Computed values

compound  symmetry  case  method  remark  result
inverse Heusler Fe2CoSi  #216  V_{Co}^{0}, relative to the pure elements, supercell of 32 atoms  r2SCAN+rVV10  doubtful: it includes the strain energy of another functional's geometry  ΔEf 1.91 eV
W4CoCuAl10  #123  Mo_{W} (next to 8 Al and 4 Co), 6.25% Mo substitution  DFT (r2SCAN)  -  lattice constant a 3.758 angstrom; lattice parameter c 16.38 angstrom; average distance from the dopant site to its 12 nearest neighbors 2.700 angstrom; per-atom volume change ΔV/V0 0.017 %
potassium octahydridotriborate  #11  Al_{B} (4-fold site), 1-in-12 replacement  rMS-RPBEl  -  computed largest gap near EF 6.418 eV; computed energy separation between the highest filled and lowest empty states 6.418 eV
AgZnInSe3  Cm  Tl substituting for In, 1 in 6  DFT (r2SCAN)  -  lattice constant a 13.95 angstrom; b 4.164 angstrom; lattice parameter c 6.022 angstrom; average distance from the dopant site to its 4 nearest neighbors 2.685 angstrom; per-atom volume change ΔV/V0 0.488 %
AgCuO2  P21/c  (010) surface, 4.9 Å film  DFT (r2SCAN)  -  mean NN distance 1.883 angstrom; z_max − z_min of the slab's atomic positions 3.586 angstrom; shortest nearest-neighbor distance 1.778 angstrom
Ba5SbP2  #69  -  OFR2  -  mean density of states in a window of roughly ±0.4 eV centred on EF 0.539 states/eV per atom
Sc6C2Bi3  #139  -  DFT (r2SCAN)  -  computed bandgap 0.00 eV
MgLa2Rh4Si3  #115  Rh_{Si}^{0} (5-fold site), 30-atom supercell  hybrid DFT (HSE06)  -  mean density of states in a window of roughly ±0.4 eV centred on EF 0.402 states/eV per atom
Ru2Rh3Co5  P3m1  -  DFT (PBEsol)  -  mean density of states in a window of roughly ±0.4 eV centred on EF 1.199 states/eV per atom; near-EF spin polarization -8.57 %; maximum spin magnetic moment on a single atom 1.773 Bohr magnetons
VCu2  I4/mmm  (100) surface, 8.8 Å film  PET-OMat-S (machine-learned potential)  -  surface formation energy 2.06 J m⁻²
BaMg2Au2  I4/mmm  neutral Au interstitial, 25-atom cell, from the pure elements  DFT (r2SCAN)  -  ΔEf 0.75 eV
Hf4TaSe5Te5  #156  Bi_{Hf} (site 4 of 4), 1-in-12 replacement  optB88-vdW  -  mean density of states in a window of roughly ±0.4 eV centred on EF 0.305 states/eV per atom
(110) Y2RuNi surface  #123  9.5 Å slab  DFT (PBEsol)  -  vacuum work function 3.51 eV
(100) LaSeCl surface  #62  18.8 Å slab  r2SCAN+SOC  -  computed Eg^dir 1.647 eV
Sr4SbP2  I-42d  neutral Sb-on-P antisite, 28-atom cell  hybrid DFT (HSE06)  -  mean density of states in a window of roughly ±0.4 eV centred on EF 0.605 states/eV per atom
ordered Ag2Zn0.5Cd0.5AlTe4  #5  -  DFT (PBEsol)  -  computed bandgap 0.00 eV
YRh2Zn4  #136  -  PET-OMat-S (machine-learned potential)  -  C44 18.71 GPa; isotropic Poisson ratio (VRH) 0.412; polycrystalline P-wave velocity 4.092 km s⁻¹; transverse wave speed cT in a polycrystalline solid 1.583 km s⁻¹; θD from elastic constants 208.7 K
(010) Rb2H2Te surface  #15  5.9 Å slab  DFT (r2SCAN)  -  surface formation energy 0.19 J m⁻²
Cu3Au-type NbIr3  -  Sb_{Ir}, 1-in-24 replacement  DFT (r2SCAN)  -  lattice constant a 3.917 angstrom; average distance from the dopant site to its 12 nearest neighbors 2.831 angstrom; per-atom volume change ΔV/V0 1.343 %
Fe2PdNi  I4/mmm  (100) surface, 3.6 Å film  hybrid DFT (HSE06)  -  mean density of states in a window of roughly ±0.2 eV centred on EF 0.328 states/eV per atom; near-EF spin polarization -19.63 %; maximum spin magnetic moment on a single atom 3.405 Bohr magnetons
(100) Au3Ag4In2 surface  #12  8.8 Å slab  r2SCAN+SOC  -  vacuum work function 4.24 eV
(010) Y2ScZr3N6 surface  #12  9.8 Å slab  HISS+SOC  -  vacuum work function 2.70 eV
(001) Fe4Co surface  #69  9.9 Å slab  DFT (PBEsol)  doubtful: two programs disagree under PBEsol  mean density of states in a window of roughly ±0.2 eV centred on EF 0.972 states/eV per atom; near-EF spin polarization -28.59 %
H2Cd2O3  #164  -  rVV10  -  mean atomic volume 11.5 Å3/atom